DFT results

At the r2SCAN ΔSCF level, a pair made of a carbon substitutional on boron and a carbon substitutional on nitrogen in h-boron nitride (P6_3/mmc) (at the measured lattice, charge 0, atom: C with 1 C at 1.37 Å and 2 N at 1.41 Å, part of the defect) (remark: such values missed their lab check) shows a C 1s binding energy minus that of carbon substituting for nitrogen in charge state -1 of 7.19 eV, an initial-state C 1s binding-energy shift with respect to the C_N defect with charge -1 of 7.25 eV and a final-state screening term in ΔE_B(C 1s) relative to C_N(q = -1) of -0.06 eV.